DFT results

crystal & space group & system & method & remark & result \\
\hline
amorphous Ga-Zn-O with Ga:Zn = 5:1 & - & Ga atom (bonded to 4 O; to 5 O without the defect; 2.15 Å from the defect) at an O vacancy (charge +2; the missing O was bonded to 3 Ga; nearest metals Ga at 2.0 Å, Ga at 2.1 Å, Ga at 2.7 Å, Ga at 2.7 Å and Zn at 3.2 Å) & r²SCAN & not checked against measurements; a learned potential made the glass; without the cell's charged background, about 0.2 eV higher per unit of positive charge; with the core hole its sign may differ & Ga 1s binding energy shift in the initial-state approximation, relative to the Ga mean in the pristine film 0.81 eV; ΔEB(Ga 1s, initial state) with respect to the same site in the defect-free cell 0.64 eV \\
single P adatom on uncoated MgO(100) & - & - & HSE06+D3(BJ)//r2SCAN+rVV10 & not checked against measurements & adatom adsorption energy E_ads (gas-phase atom as zero, negative if bound) -1.460 eV \\
HfZrO4 & Pc & Ta on Hf's site next to a vacancy of Zr, an ordered alloy, in its lowest form at each charge & HSE & the supercell may bias an open shell's anisotropy; its two charges lie on unlike sites or axes; not checked against measurements & defect level E(-3/-4) − Ev, hydrostatic strain with ΔV/V₀ = -1.5% 5.271 eV; defect level E(-3/-4) − Ev, hydrostatic strain with ΔV/V₀ = +1.5% 5.179 eV; thermodynamic transition level ε(-3/-4) relative to the valence band maximum under -2% biaxial strain in the (001) plane 5.279 eV; thermodynamic transition level ε(-3/-4) relative to the valence band maximum under +2% biaxial strain in the (001) plane 5.185 eV; (-3/-4) charge transition level above the VBM at -1% strain under uniaxial stress along [100] 5.211 eV; (-3/-4) charge transition level above the VBM at +1% strain under uniaxial stress along [100] 5.236 eV \\
Ga vacancy with added H near the interface of Al2O3 on GaN(0001) & - & 3.4 Å into the GaN from interface 1, the Ga face, (0001), of GaN against Al2O3 & HSE & one site in one model; the defect moves or rebonds away from this site; includes a wider rearrangement of the stack; this method missed its lab check & (+4/+3) charge transition level above the VBM of GaN 0.69 eV; (+3/-1) charge transition level above the VBM of GaN 1.61 eV \\
IrCp(CO)2 adsorbed on Ir(211) precovered with 5.5 H per nm² & - & 1.82 nm² cell & rev-vdW-DF2 & this method missed its lab check on clean surfaces; an adsorbate's ring lies on the surface, and has nearly left its metal; a pose with a barely broken bond is lower; an adsorbed state may be short-lived; it may split as it lands & adsorption energy difference from the bare surface (positive if weaker) 1.26 eV \\
Re_3 cluster on the clean GaN(10-10) surface & - & lowest form found, unreacted with the surface & GGA-PBEsol & the same calculation in r2SCAN+rVV10 missed its lab check & energy per atom above the bulk-metal reference 3.37 eV; per-atom atomisation energy of the adsorbed cluster into gas-phase atoms, leaving the clean slab 5.41 eV \\
alpha-As2Te3 & C2/m & Br_Te, on the 4i site with 3 As neighbours at a mean 2.80 Å & HSE & this charge state isn't settled & shortest Br–As separation, defect charge +1 2.71 angstrom; off-center displacement of Br (charge state +1) 0.09 angstrom \\
amorphous In-Ga-O with In:Ga = 1:5 & - & Ga atom (bonded to 4 O; 3.68 Å from the defect) at an O vacancy (charge +2; the missing O was bonded to 1 In and 2 Ga; nearest metals Ga at 2.4 Å, Ga at 2.6 Å, In at 2.6 Å, In at 3.0 Å and Ga at 3.1 Å) & HSE06 on r2SCAN geometries & such values missed their lab check; a learned potential made the glass; includes a lasting rearrangement of the glass; the sign means little, as η is near 1 & quadrupole interaction constant C_Q of the ⁷¹Ga nucleus -29.0 MHz \\
amorphous InGaZnO4 with 6.9 OH groups/nm² & - & C atom (in C4H11O3Si; bonded to 2 H, O and C; one of 2 alike) of the adsorbed product of the step O-Si(OEt)3* + H2O → O-Si(OH)(OEt)2* + EtOH (earlier: Si(OEt)4 binds at O-H and loses OEt as EtOH), coverage 0.86 per nm² & HSE06 ΔSCF on r2SCAN+rVV10 geometries & its lab check passed, but had no case like this; one small patch, and a learned potential made the glass; the surface is metastable, as it has a lower form; the product may have lower forms & C 1s core-level binding energy (CLBE, from the surface's pre-adsorption vacuum level, aligned to one measured peak) 290.96 eV \\
amorphous In-Ga-O with In:Ga = 3:1 & - & O atom (bonded to 3 In; 3.84 Å from the defect) at an O vacancy with one H 3.2 Å away (charge -1; as H on metal; the missing O was bonded to 4 In; the metals nearest to the vacant site are In at 1.8 Å, In at 1.8 Å, In at 2.4 Å, In at 3.8 Å and In at 3.8 Å) & LAK on r2SCAN geometries & such values missed their lab check; a learned potential made the glass; metals trap two of the electrons, and in HSE06 such forms are almost never as stable as charge +1 & ¹⁷O quadrupolar coupling constant C_Q 4.12 MHz \\
amorphous-phase Ga2O3 & - & Ga atom (bonded to 5 O; 3.33 Å from the defect) at an O vacancy (charge 0; the missing O was bonded to 3 Ga; nearest metals Ga at 1.4 Å, Ga at 1.7 Å, Ga at 2.5 Å, Ga at 3.3 Å and Ga at 3.4 Å) & r²SCAN & not checked against measurements; a learned potential made the glass; with the core hole its sign may differ & Ga 1s binding energy shift in the initial-state approximation, relative to the Ga mean in the pristine film 0.06 eV; ΔEB(Ga 1s, initial state) with respect to the same site in the defect-free cell -0.02 eV \\
TiTaN2 & I4_1/amd & Zn_Ta, an ordered alloy & r²SCAN & - & net Bader charge of zinc 1.23 e; magnetic moment on the Zn atom 0 μB; trace of the relaxation volume tensor -0.2 Å^3; closest Zn-N contact 2.11 angstrom \\
fluorinated monoclinic HfO2(-111) with 18.3 F per nm², after 4.6 exchanges per nm² of O for 2 F & - & one impact of a neutral 25 eV Ar atom, incident along the normal, aimed at a point 0.1 Å from the highest Hf atom, on a line that passes 1.35 Å from F 1.2 Å above the top and 1.67 Å from F 1.0 Å above the top, slab at 0 K & r2SCAN molecular dynamics & the total energy wasn't well conserved; one trajectory, not a mean & energy of the most energetic O recoil in the target 0.42 eV; energy of the most energetic Hf recoil in the target 6.07 eV; energy of the most energetic F recoil in the target 4.98 eV \\
aqueous conversion of [Ce(C2O4)2(OH)(H2O)2]²⁻ (distorted capped trigonal prismatic, doublet, ligand bound by 4 carboxyl O) to [Ce(C2O4)2(OH)]²⁻ (trigonal bipyramidal, doublet, ligand bound by 4 carboxyl O) & - & balanced by liquid water; ligand, in any protonation state: oxalate & LC-ωPBE-D3(BJ)/SMD//B3LYP-D4 with no outer waters & not checked against measurements & standard-state Gibbs free energy change (25 °C) -11.9 kJ/mol \\
HfSiO4 & I41/amd & Al on Si's site next to a vacancy of O, charge 0, Cs symmetry, atom: the defect's Al, with 3 O as neighbours & r²SCAN & - & highest local vibrational mode (LVM) frequency with only this atom allowed to move 637 cm^-1; middle principal Einstein frequency of the atom with the rest of the lattice held fixed 508 cm^-1; ν̃_E (softest axis, all other atoms fixed) 343 cm^-1 \\
pristine (110) surface of rutile TiO2 & - & ordered monolayer of the sulfonic acid C12H26O3S (R-SO3H → RSO3* + H*, R = dodecyl, H* on a surface anion), 2.61 molecules per nm², 1 per cell & BEEF-vdW on rev-vdW-DF2 geometries & not checked against measurements; sensitive to the slab's thickness & grafting energy per molecule from the vapour onto the ungrafted surface (favourable when negative) -2.40 eV \\